DFT results

With r2SCAN molecular dynamics, we obtain for the recoil ejection of Ta from the surface of pristine Ta(100) (outward impulse perpendicular to the surface on the uppermost Ta atom with 9 Ta–Ta bonds to the slab, recoil energy 9.841 eV, 0 K cell of area 0.87 nm², single simulation) a height of the Ta atom above its initial position at 16.53 fs of 0.53 Å, a height of the Ta atom above its initial position at 35.06 fs of 1.06 Å, a height of the Ta atom above its initial position at 52.64 fs of 1.50 Å, a height of the Ta atom above its initial position at 77.42 fs of 2.04 Å, a height of the Ta atom above its initial position at 107.81 fs of 2.57 Å and a height of the Ta atom above its initial position at 143.53 fs of 3.07 Å.